Simulation summary

[PET-OMat-S (machine-learned potential)] Ba2Ga3Si (P6/mmm, #191): formation energy = -0.46 eV/atom
[r2SCAN] ordered In0.25Al0.75Sb (P3m1, #156), +2% biaxial strain in the (11-20) plane: strain energy = 8.263 meV/atom, mean in-plane stress σ∥ (positive = tensile) = 2.109 GPa